Computed values

Hf3ZrO8 [P1], +0.75% biaxial strain in the (001) plane | r²SCAN | me* 2.09 mₑ
orthorhombic Al2ZrO5 [Cmcm, no. 63], (001)-plane biaxial strain: +3% | PBEsol (remark: doubtful) | me* 4.02 mₑ
monoclinic scandium orthoaluminate (ScAlO3) [Cm, no. 8], -1.6% uniaxial strain parallel to [100] | PBEsol (remark: doubtful) | me* 1.63 mₑ
BaSrTi2O6 [P4/mmm], at 6 GPa | PBE | me* 0.57 mₑ
alpha-trizinc diphosphide [P4_2/nmc, no. 137], (001)-plane biaxial strain: +1.6% | PBE (remark: doubtful: the gap is so narrow that the bands may be inverted) | me* 0.17 mₑ
tetragonal LaScNb2O8 [I-4, no. 82] | mBJ (remark: doubtful) | me* 4.31 mₑ
tetragonal La3Si2N3O4 [I-4m2, no. 119] | r²SCAN+D3(BJ) | me* 0.51 mₑ
2H-tungsten(IV) sulfide [P6_3/mmc, no. 194] | LDA | me* 0.47 mₑ
orthorhombic PbAl2S4 [Cccm, no. 66] | PBE | me* 0.53 mₑ
beta-NaFeO2-type magnesium silicon nitride | r²SCAN | me* 0.36 mₑ
trigonal Sc5BN6 [P3m1, no. 156] | rev-vdW-DF2 | me* 0.36 mₑ
Li3PSeS3 [Ama2] | LDA (remark: doubtful) | me* 1.02 mₑ
monoclinic Sn5S3Se7 [Cm, no. 8] | LDA | me* 0.27 mₑ
LaYAl2O6 [I-42m], -1.5% biaxial strain in the (001) plane, other dimensions held | r²SCAN | me* 0.60 mₑ
monoclinic Y3Sc4InN8 [Pm, no. 6] | PBE (remark: doubtful) | me* 0.27 mₑ
trigonal AuCu2I3 [P3m1, no. 156] | LDA | me* 0.12 mₑ
monoclinic Sc4GaAl3N8 [Pm, no. 6], +1% uniaxial strain parallel to [100] | PBEsol (remark: doubtful) | me* 0.24 mₑ
ferroelectric orthorhombic zirconium(IV) oxide, (100)-plane biaxial strain: +1% | PBEsol (remark: doubtful) | me* 1.72 mₑ
Zn5Se3Te2 [Imm2], +2% uniaxial strain along [001], other dimensions held | PBE+D3(BJ) | me* 0.08 mₑ
tetragonal Ca2ScVO6 [I4/m, no. 87], (001)-plane biaxial strain: +1% | LDA | me* 0.89 mₑ
orthorhombic Ba2SrTi3O9 [Amm2, no. 38] | PBEsol | me* 0.65 mₑ
ilmenite-type calcium metastannate, at p = 3 GPa | PBE+D3(BJ) | me* 0.38 mₑ
monoclinic Sn3CdS4 [C2/m, no. 12] | rev-vdW-DF2 (remark: doubtful: the gap is so narrow that the bands may be inverted) | me* 0.58 mₑ
TiSSe, two-dimensional (2D) nanosheet, using the SnSSe cell parameters | PBEsol (remark: doubtful) | me* 0.17 mₑ
trigonal strontium metaantimonate (SrSb2O6) [P-31m, no. 162], using the SrBi2O6 cell parameters | PBEsol | me* 0.37 mₑ
AlGaHfMoO8 [Cm], +2.4% biaxial strain in the (010) plane | vdW-DF-C09 (remark: doubtful) | me* 2.19 mₑ
defect chalcopyrite mercury selenogallate, (110)-plane biaxial strain: -1% | PBE+D3(BJ) | me* 0.11 mₑ
trigonal CdMgTe2 [P3m1, no. 156] | PBEsol | me* 0.11 mₑ
GaAlNP [Cm], -3% biaxial strain in the (010) plane | PBEsol | me* 0.18 mₑ
monoclinic Sc2In3AlN6 [P2/m, no. 10] | vdW-DF | me* 0.12 mₑ
tetragonal Na3Ca2Cl7 [I4/mmm, no. 139] | LDA | me* 0.51 mₑ
tetragonal BaAl2HfO6 [P4/mmm, no. 123] | PBEsol | me* 0.53 mₑ